DFT results

GGA-PBE gives the (010) surface of TiTaAl4 (Amm2) (3.9 Å film) a mean density of states in a window of roughly ±0.2 eV centred on E_F of 0.706 states/eV per atom.
GGA-PBEsol gives NiFe (10-10) (R-3m, #166) (5.7 Å film) a mean density of states in a window of roughly ±0.2 eV centred on E_F of 1.135 states/eV per atom, a spin polarization near E_F of -71.09 % and a largest local spin magnetic moment μ_spin of 2.848 μ_B.
GGA-PBEsol predicts that N-site As (site 2 of 4) in Hf5ZrN6 (P2/m, #10) (1 in 12) has a cell parameter a of 5.619 Å, a unit-cell parameter b of 3.244 Å, a lattice parameter c of 7.927 Å, a mean distance between the dopant and its 6 nearest neighbours of 2.477 Å and a lattice volume change on a per-atom basis of 5.623 %.
PBE+D3(BJ) predicts that Sb substituting for S (site 5 of 5) in Mo4S5Se3 (P3m1) (1 in 15) has a cell parameter a of 3.208 Å, a lattice parameter c of 24.69 Å, a mean distance between the dopant and its 3 nearest neighbours of 2.745 Å and a lattice volume change on a per-atom basis of 0.954 %.
LDA predicts that Co2AgPd (P2/m, #10) (remark: doubtful: it includes the strain energy of another functional's geometry) has a ΔH_mix relative to CoAg (R-3m) and CoPd (R-3m) of 19.32 meV atom⁻¹.
PBE0@PBE gives a neutral Te vacancy (site 2 of 2) in Cd2Zn3S3Te2 (R3m, #160) (30-atom cell) a calculated largest spacing between adjacent energy levels near the Fermi level of 2.225 eV and a calculated occupied-unoccupied gap of 2.225 eV.
GGA-PBE gives CdZnSeTe (11-20) (R3m, #160) (4.3 Å film) a calculated E_g^dir of 2.168 eV.
TPSS predicts that the (110) surface plane of GaSb (gallium antimonide) (4.4 Å film) (remark: doubtful: it includes the strain energy of another functional's geometry) has a specific surface energy of 0.36 J m-2.